First-principles data

SevenNet-0+D3(BJ) (machine-learned potential) gives tetragonal ScSi2TaO8 (#119) an elastic stiffness coefficient c44 of 89.72 GPa, a Poisson's ratio (Voigt–Reuss–Hill average) of 0.308, a longitudinal sound speed in the polycrystalline material of 8.055 km/s, a polycrystalline transverse sound velocity of 4.245 km/s and a Θ_D (elastic) of 645.6 K.
r2SCAN gives a neutral vacancy on the O sublattice (V_O) (6-fold site) in cubic Ca6MoO8 (#225) (30-atom cell, from the pure elements) an energy of formation of 7.1 eV.